Mn2Sn3O8 (C2/m), (100) facet, 10.0 Å film by HSE06 -> ionization potential 5.8 eV
Pt4Cu (I4/m), (110) facet, 4.3 Å film by PBEsol -> density of states within about 0.2 eV of the Fermi level 1.740 states/eV per atom
HgZn3S3Se (R3m), neutral Se vacancy (next to 4 Zn), 48-atom cell, from the pure elements by mBEEF (remark: doubtful: it includes the strain energy of another functional's geometry) -> formation energy 3.9 eV
Pt3TeS2Se3 (P3m1), neutral antisite Pt on the Se sublattice (site 2 of 3), 36-atom cell, from the pure elements by BEEF-vdW (remark: doubtful: it includes the strain energy of another functional's geometry) -> formation energy 0.8 eV